DFT results

Within r2SCAN, an O atom (bonded to 1 In and 2 Ga; 3.04 Å from the defect) at interstitial H (charge -1; as a hydroxyl; nearest metals Ga at 2.3 Å, Zn at 2.6 Å, Ga at 2.7 Å, Ga at 3.0 Å and In at 3.6 Å) in underdense amorphous InGaZnO4 of density 5.24 g/cm³ (remark: not checked against measurements; a learned potential made the glass; metals trap two of the electrons, and in HSE06 such forms are almost never as stable as charge +1; without the cell's charged background, about 0.2 eV higher per unit of positive charge; with the core hole its sign may differ) is found to have an initial-state contribution to the O 1s binding energy shift from the average over O atoms in the defect-free film of 0.10 eV and an initial-state contribution to the O 1s binding energy shift, referenced to the same atom with no defect present of 0.06 eV.